{"compound": "MoSiGe", "space_group": "P3₂12", "method": "HSE03", "remark": "doubtful: it includes the strain energy of another functional's geometry", "enthalpy of mixing ΔH_mix from the P6222 end members MoSi₂ and MoGe₂ [meV per atom]": 30.55}